First-principles data

With rev-vdW-DF2, we obtain for the dissociation of adsorbed HI into adsorbed H and I on Ir(111) with 7.8 preadsorbed Cl atoms per nm² (in-plane cell area 1.03 nm²) (remark: this method missed its lab check on clean surfaces' barriers; the layer rearranges into a higher form than its reference, and a lower one may exist; the search may have missed a lower arrangement of the layer) an Ea from the adsorbed reactant of 0.23 eV and a transition-state energy relative to the separately adsorbed products of 1.02 eV. Calculations on the reaction CH3C* → CH3* + C* on Co/Si-terminated CoSi2(110) with optB88-vdW//rev-vdW-DF2 (remark: the same calculation in rev-vdW-DF2 missed its lab check) yield an Ea from the adsorbed reactant of 1.98 eV. With optB88-vdW//rev-vdW-DF2, we obtain for the reaction Cu(hfac)(cod)* → Cu(hfac)* + cod* on Al-terminated θ-CuAl2(001) precovered with 1.6 hfac per nm² (1.83 nm² cell, cod: 1,5-cyclooctadiene, hfac: hexafluoroacetylacetonate) (remark: the same calculation in rev-vdW-DF2 missed its lab check on clean surfaces' barriers; the surface itself rearranges; the layer rearranges into a higher form than its reference, and a lower one may exist; an adsorbed state may be short-lived; it may split as it lands; the barrier may be far too high, as the path may not begin at the reactant's lowest pose; further bonds break past the saddle) an Ea from the adsorbed reactant of 1.28 eV. With rev-vdW-DF2, we obtain for Ru(dmbd)(CO)3(ads) → Ru(CH3C(CH2)C(CH2)CH2)(CO)3(ads) + H(ads) on Ru(10-15) bearing 5.9 NH per square nanometre (1.69 nm² cell, dmbd: 2,3-dimethylbutadiene) (remark: this method missed its lab check on clean surfaces' barriers; the layer rearranges into a higher form than its reference, and a lower one may exist; an adsorbed state may be short-lived; the barrier may be far too high, as the path may not begin at the reactant's lowest pose; the search may have missed a lower arrangement of the layer; further bonds break past the saddle) an Ea from the adsorbed reactant of 0.37 eV. Calculations on CH3CH2I* dissociation to CH3CHI* + H* on CO/Rh(111) with 9.9 CO species/nm² (in-plane cell area 1.01 nm²) with rev-vdW-DF2 (remark: this method missed its lab check on clean surfaces' barriers) yield an Ea from the adsorbed reactant of 1.25 eV and an ETS − E(gas-phase reactant) of 0.37 eV. With rev-vdW-DF2, we obtain for the dissociation of adsorbed Ni(PF3)4 into adsorbed Ni(PF3)3 and PF3 on the Al/Ni-terminated NiAl(110) surface bearing 11.0 H atoms per nm² (in-plane cell area 1.64 nm²) (remark: this method missed its lab check on clean surfaces' barriers) an Ea from the adsorbed reactant of 1.30 eV, an ETS − E(gas-phase reactant) of 0.78 eV and an ETS(covered) − ETS(clean), both relative to the gas phase of -0.07 eV. With r2SCAN+rVV10//rev-vdW-DF2, we obtain for the reaction Al(CH3CH(CH2)CH3)Br* → AlBr* + CH3CH(CH2)CH3* on Al-terminated D023-ZrAl3(110) (remark: the same calculation in rev-vdW-DF2 missed its lab check) an Ea from the adsorbed reactant of 0.44 eV. Calculations on the reaction SiCl3CH3* → SiCl2CH3* + Cl* on Si/Ti-terminated C54-TiSi2(131) (axes a < b < c) with rev-vdW-DF2 (remark: this method missed its lab check) yield an Ea from the adsorbed reactant of 0.24 eV and an ETS − E(gas-phase reactant) of -0.71 eV. Calculations on SiF2I* dissociation to SiFI* + F* on the Ti5Si3(0001) surface exposing both Si and Ti with rev-vdW-DF2 (remark: this method missed its lab check; the program warned about an electronic state; the barrier may be too low, as DFT didn't follow the whole path) yield an Ea from the adsorbed reactant of 0.50 eV. Calculations on HCOOH* dissociation to CHOH* + O* on C6H6/Mo(110) with 1.7 C6H6 species/nm² (in-plane cell area 1.75 nm²) with rev-vdW-DF2 (remark: this method missed its lab check on clean surfaces' barriers; the barrier may be too high, as the path starts above the reactants' lowest state) yield an Ea from the adsorbed reactant of 0.45 eV and a transition-state energy relative to the separately adsorbed products of 1.51 eV. With rev-vdW-DF2, we obtain for CH3OH* dissociation to CH2OH* + H* on the HfN(100) surface exposing both Hf and N (remark: this method missed its lab check) an Ea from the adsorbed reactant of 1.43 eV and an ETS − E(gas-phase reactant) of 0.53 eV. With r2SCAN+rVV10//rev-vdW-DF2, we obtain for the MoSi2(110) surface step MoO2Br(a) → MoOBr(a) + O(a) (tetragonal phase, Mo/Si-terminated) (remark: the same calculation in rev-vdW-DF2 missed its lab check; only an estimate, as no saddle converged) an Ea from the adsorbed reactant of 0.26 eV. With RPBE//rev-vdW-DF2, we obtain for the dissociation of adsorbed CHCHCHCHCO into adsorbed CCHCHCHCO and H on Pt(111) an Ea from the adsorbed reactant of 0.66 eV. Calculations on Me-amd loss from adsorbed Al(Me-amd)(CH3)2, giving Al(CH3)2* + Me-amd*, on Al/Ru-terminated RuAl(110) (Me-amd: N,N'-dimethylacetamidinate) with RPBE//rev-vdW-DF2 (remark: further bonds break past the saddle) yield an Ea from the adsorbed reactant of 0.04 eV and an ETS − E(gas-phase reactant) of 0.08 eV. With RPBE//rev-vdW-DF2, we obtain for the decomposition of surface-bound CH3N(CH)CH2 to surface-bound CH3NCH2 and CH on aluminum-terminated Ni2Al3(10-11) an Ea from the adsorbed reactant of 0.93 eV. With optB88-vdW//rev-vdW-DF2, we obtain for the reaction NiCl2* → NiCl* + Cl* on Ni-terminated δ-Ni2Si(100) (axes b < a < c) precovered with 5.7 Cl per nm² (in-plane cell area 1.05 nm²) (remark: the same calculation in rev-vdW-DF2 missed its lab check on clean surfaces' barriers; an adsorbed state may be short-lived; it may split as it lands; the saddle has no imaginary mode on a rigid slab) an Ea from the adsorbed reactant of 0.68 eV. With rev-vdW-DF2, we obtain for the reaction SiH3Cl* → SiH3* + Cl* on Si-terminated MnP-type RhSi(011) (axes b < a < c) precovered with 4.4 CH2CHCH2 per nm² (in-plane cell area 1.58 nm²) (remark: this method missed its lab check on clean surfaces' barriers; an adsorbed state may be short-lived; the layer rearranges into a higher form than its reference, and a lower one may exist; the path may rise further; only an estimate, as no saddle converged) an Ea from the adsorbed reactant of 1.30 eV. With optB88-vdW//rev-vdW-DF2, we obtain for the reaction Ni(EtCp)* → Ni(cyclo[C(CHCH3)CHCHCHCH])* + H* on Ni/Si-terminated NiSi(010) (axes b < a < c) (remark: the same calculation in rev-vdW-DF2 missed its lab check; the barrier may be too low, as DFT didn't follow the whole path) an Ea from the adsorbed reactant of 0.70 eV. With optB88-vdW//rev-vdW-DF2, we obtain for SiH2Cl2(a) → SiHCl2(a) + H(a) on Si-terminated NiSi2(111) predosed to a coverage of 8.7 Cl atoms/nm² (in-plane cell area 1.15 nm²) (remark: the same calculation in rev-vdW-DF2 missed its lab check on clean surfaces' barriers; the surface itself rearranges) an Ea from the adsorbed reactant of 2.01 eV and an ETS − E(gas-phase reactant) of 1.65 eV. With rev-vdW-DF2, we obtain for the elementary step SiHCl3* → SiHCl2* + Cl* on CoSi(100) (Co/Si termination) precovered with 1.9 cyclopentadienyl (Cp) per nm² (in-plane cell area 1.56 nm²) (remark: this method missed its lab check on clean surfaces' barriers; DFT didn't follow the whole path) an Ea from the adsorbed reactant of 0.28 eV and a transition-state energy relative to the separately adsorbed products of 1.62 eV. Calculations on the reaction Hf(CH2)(CH3)Cp2* → Hf(CH3)Cp2* + CH2* on Si-terminated HfSi(210) (axes b < c < a) with RPBE//rev-vdW-DF2 yield an Ea from the adsorbed reactant of 0.91 eV.